Simulation summary

Compound, Case, Functional, Average distance from zirconium to the bound phosphoryl oxygen [Å], Average zirconium–hydroxide bond distance [Å], Mean bond length ⟨Zr–O_w⟩ [Å], Number of H-bonds donated by the solute to the outer waters, Number of hydrogen bonds donated to the solute by outer-shell water molecules
neutral complex [Zr(C2H5O7P2)(OH)(H2O)4] in water, "dodecahedral, singlet, ligand bound by 3 phosphoryl O, protonated at alcohol O and phosphoryl O; ligand, in any protonation state: 1-hydroxyethane-1,1-diphosphonate", B3LYP-D4/C-PCM with 12 explicit outer waters, 2.208, 2.067, 2.299, 6, 8